Computed values

According to r²SCAN with spin–orbit coupling, LaMnC2 in Amm2 has a magnetic anisotropy constant of 0.052 MJ/m³ and a magnetic anisotropy energy of 0.019 meV per magnetic atom. According to r²SCAN with spin–orbit coupling, Mn$_{3}$NiIr$_{12}$ in #123 has a magnetic anisotropy constant of -7.76 MJ/m³ and a magnetic anisotropy energy of -2.7 meV per magnetic atom. According to r²SCAN with spin–orbit coupling, TiFe2B2 in I4/mmm has a magnetic anisotropy constant of 0.63 MJ/m³, a magnetic anisotropy energy of 0.096 meV per magnetic atom, a magnetic anisotropy field of 1.7 T, a magnetic hardness parameter of 0.96 and a bound on the energy product of 174 kJ/m³. At the r²SCAN with spin–orbit coupling level, TiTaFe$_{4}$ in #164 shows a magnetic anisotropy constant of -3.10 MJ/m³ and a magnetic anisotropy energy of -0.39 meV per magnetic atom.